Calculated properties

Compound & Symmetry & Functional & Result \\
\hline
Sr$_4$Fe$_3$IrO$_{12}$ (strontium iron iridium oxide) & P4/m & r²SCAN+U & V$_{zz}$(Sr) 3.07 ×10²¹ V/m²; Sr quadrupolar asymmetry parameter η$_Q$ 0.33; size of the Sr NMR quadrupolar coupling C$_Q$ 22.6 MHz; highest-frequency Sr NQR line 3.74 MHz \\
Pt3Al & I4/mcm & r²SCAN & V$_{zz}$(Al) -1.24 ×10²¹ V/m²; Al quadrupolar asymmetry parameter η$_Q$ 0.00; size of the Al NMR quadrupolar coupling C$_Q$ 4.38 MHz; highest-frequency Al NQR line 1.31 MHz \\
Ni$_2$YGeP & I4mm & r²SCAN & V$_{zz}$(Y) -1.17 ×10²¹ V/m²; Y quadrupolar asymmetry parameter η$_Q$ 0.00; V$_{zz}$(Ni) 0.96 ×10²¹ V/m²; Ni quadrupolar asymmetry parameter η$_Q$ 0.39; size of the Ni NMR quadrupolar coupling C$_Q$ 3.76 MHz; highest-frequency Ni NQR line 1.93 MHz \\
Ag2HgGeO4 & Fmm2 & r²SCAN & V$_{zz}$(Ag) 6.96 ×10²¹ V/m²; Ag quadrupolar asymmetry parameter η$_Q$ 0.93; V$_{zz}$(Ge) 3.71 ×10²¹ V/m²; Ge quadrupolar asymmetry parameter η$_Q$ 0.97; size of the Ge NMR quadrupolar coupling C$_Q$ 17.6 MHz; highest-frequency Ge NQR line 2.69 MHz \\
CsRuCl$_6$ (cesium ruthenium chloride) & R-3m & r²SCAN+rVV10 & V$_{zz}$(Cs) -2.43 ×10²¹ V/m²; Cs quadrupolar asymmetry parameter η$_Q$ 0.00; size of the Cs NMR quadrupolar coupling C$_Q$ 0.201 MHz; highest-frequency Cs NQR line 0.043 MHz; V$_{zz}$(Ru) 0.85 ×10²¹ V/m²; Ru quadrupolar asymmetry parameter η$_Q$ 0.00 \\
K2La6OsI12 & P2_1/c & r²SCAN+rVV10 & V$_{zz}$(K) -0.92 ×10²¹ V/m²; K quadrupolar asymmetry parameter η$_Q$ 0.59; size of the K NMR quadrupolar coupling C$_Q$ 1.35 MHz; highest-frequency K NQR line 0.712 MHz \\
Al$_2$IrRhNi$_2$Ti$_2$ & P-4m2 & r²SCAN & V$_{zz}$(Ti) 0.82 ×10²¹ V/m²; Ti quadrupolar asymmetry parameter η$_Q$ 0.89; size of the Ti NMR quadrupolar coupling C$_Q$ 4.92 MHz; highest-frequency Ti NQR line 0.963 MHz; V$_{zz}$(Rh) -0.48 ×10²¹ V/m²; Rh quadrupolar asymmetry parameter η$_Q$ 0.69 \\
Zr-Co-Ga compound Zr$_3$Co$_3$Ga & Cmcm & r²SCAN & V$_{zz}$(Ga) 10.6 ×10²¹ V/m²; Ga quadrupolar asymmetry parameter η$_Q$ 0.50; size of the Ga NMR quadrupolar coupling C$_Q$ 43.7 MHz; highest-frequency Ga NQR line 22.7 MHz \\
MnFeTiP$_3$O$_{12}$ & R3c & r²SCAN+U & V$_{zz}$(Ti) 0.191 ×10²¹ V/m²; Ti quadrupolar asymmetry parameter η$_Q$ 0.00; size of the Ti NMR quadrupolar coupling C$_Q$ 1.14 MHz; highest-frequency Ti NQR line 0.244 MHz; V$_{zz}$(P) 1.83 ×10²¹ V/m²; P quadrupolar asymmetry parameter η$_Q$ 0.73 \\
W-Rh-Pt compound WRh$_2$Pt & I4/mmm & r²SCAN & V$_{zz}$(Rh) -0.73 ×10²¹ V/m²; Rh quadrupolar asymmetry parameter η$_Q$ 0.00 \\
Hf-Zr-Rh-Cu compound HfZrRhCu & Amm2 & r²SCAN & V$_{zz}$(Hf) -7.14 ×10²¹ V/m²; Hf quadrupolar asymmetry parameter η$_Q$ 0.29; size of the Hf NMR quadrupolar coupling C$_Q$ 581 MHz; highest-frequency Hf NQR line 124 MHz; V$_{zz}$(Zr) -5.18 ×10²¹ V/m²; Zr quadrupolar asymmetry parameter η$_Q$ 0.06 \\
SrMg30CoO32 & P4/mmm & r²SCAN+U & V$_{zz}$(Sr) 0.84 ×10²¹ V/m²; Sr quadrupolar asymmetry parameter η$_Q$ 0.41; size of the Sr NMR quadrupolar coupling C$_Q$ 6.16 MHz; highest-frequency Sr NQR line 1.01 MHz; V$_{zz}$(Co) 10.5 ×10²¹ V/m²; Co quadrupolar asymmetry parameter η$_Q$ 0.69 \\